DFT results

| Formula | Symmetry | System | Method | Remark | Result | lab value |
|---|---|---|---|---|---|---|
| SrY2F8 | P4/mmm | O substituting for F, 1 in 24 | hybrid DFT (HSE06) | - | calculated widest gap near the Fermi level 4.075 eV; calculated gap between filled and empty levels 4.075 eV; net spin moment of the cell 1 μB; largest spin moment on one atom 0.906 μB | - |
| ordered Ge<sub>0.375</sub>Si<sub>0.625</sub> | I-42m | - | DSH | - | calculated widest gap near the Fermi level 1.044 eV; calculated gap between filled and empty levels 1.044 eV | - |
| CaF2 | Fm-3m | Ni substituting for Ca, 1 in 8 | TASK | doubtful: the run may have ended in a false, metastable or unconverged electronic or spin state | calculated widest gap near the Fermi level 5.607 eV; calculated gap between filled and empty levels 0.000 eV | undoped CaF2 (Fm-3m): band gap = 11.92 eV |
| GaAl<sub>5</sub>As<sub>5</sub>Sb | Pm | neutral Al vacancy (V<sub>Al</sub>) (site 5 of 5), 48-atom cell | LAK | - | calculated widest gap near the Fermi level 1.350 eV; calculated gap between filled and empty levels 0.000 eV | - |